formula, symmetry, theory, remark, energy of mixing from BaSrSi and BaMgSi in the Pnma structure [meV/atom]
orthorhombic Ba2SrMgSi2, Pmc21, LAK, doubtful: it includes the strain energy of another functional's geometry, 31.87